Ca2(C2)(CN2) (space group No. 12), (10-1) surface by PBEsol → VBM depth below vacuum 5.13 eV
CdSc4Hf(AsO4)6 (space group No. 44), (100) surface by r²SCAN → VBM depth below vacuum 7.63 eV
tetragonal scheelite BiVO4 (space group I41/a), (101) surface by r2SCAN+U → VBM depth below vacuum 6.30 eV
SrHf2(CN2)5 (space group No. 47), (110) surface by r²SCAN → VBM depth below vacuum 6.07 eV